Simulation summary

Compound & Symmetry & Functional & Result \\
\hline
Au$_{2}$BiGe & R3m & DFT-r2SCAN & unscreened plasma energy of free electrons 6.98 eV; least unscreened plasma energy over polarisations 6.85 eV; lowest plasmon 10.73 eV; plasmonic quality −ε1/ε2 at 633 nm 0.77; sunlight absorbed by an opaque piece 24 %; daylight through a 10 nm film 15 % \\
Ag$_{2}$BaInSn & Imm2 & DFT-r2SCAN & unscreened plasma energy of free electrons 4.10 eV; least unscreened plasma energy over polarisations 3.48 eV; lowest plasmon 10.35 eV; sunlight absorbed by an opaque piece 45 %; daylight through a 10 nm film 19 %; width of hyperbolic range 0.00 eV \\
AlCa$_{2}$Zn$_{2}$ & C2/m & DFT-r2SCAN & unscreened plasma energy of free electrons 3.87 eV; least unscreened plasma energy over polarisations 2.83 eV; lowest plasmon 11.35 eV; plasmonic quality −ε1/ε2 at 633 nm 0.73; sunlight absorbed by an opaque piece 33 %; daylight through a 10 nm film 32 % \\
La5RhIn2 & Pbam & DFT-r2SCAN & unscreened plasma energy of free electrons 1.98 eV; lowest plasmon 11.41 eV; plasmonic quality −ε1/ε2 at 633 nm 0.12; sunlight absorbed by an opaque piece 43 %; daylight through a 10 nm film 28 %; width of hyperbolic range 0.00 eV \\